Se3S (C2), C2 order with 50% unlike pairs / r2SCAN+D3(BJ) / energy of formation 0.0 eV/atom
D019 V3Sn (P63/mmc) / HSE / energy of formation -0.1 eV/atom; vs expt.: V3Sn (cubic, Pm-3n): formation enthalpy -66.9 kJ/mol, or -0.173 eV/atom (298 K)
SbSeCl (P63mc) / RPA@r2SCAN / energy of formation -0.5 eV/atom
hexagonal Pu2Ir (P-62m, No. 189) / rVV10 (remark: doubtful: it includes the strain energy of another functional's geometry) / energy of formation -0.5 eV/atom
cubic HfRhAgSn (F-43m, No. 216) / MS1 / energy of formation -0.5 eV/atom
Cu4Sn2BiSb (F222) / HSE (remark: doubtful: it includes the strain energy of another functional's geometry) / energy of formation 0.2 eV/atom
NaGaPH (P63mc) / r²SCAN / energy of formation -0.5 eV/atom
triclinic C14N2H6TeSe (P1, No. 1) / r2SCAN+D4 / energy of formation 0.1 eV/atom
tetragonal La10Ag8ZnCu (I4/mmm, No. 139) / HSE (remark: doubtful: it includes the strain energy of another functional's geometry) / energy of formation -0.3 eV/atom
monoclinic CuSn2Sb3 (Cc, No. 9) / HSE (remark: doubtful: it includes the strain energy of another functional's geometry) / energy of formation 0.0 eV/atom
monoclinic Rh3Pt2Ni (C2/m, No. 12) / MACE-MPA-0 (machine-learned potential) / energy of formation 0.0 eV/atom
orthorhombic Ag2ZnGeSe3Te (Amm2, No. 38) / PET-OMAD-S (machine-learned potential) / energy of formation -0.2 eV/atom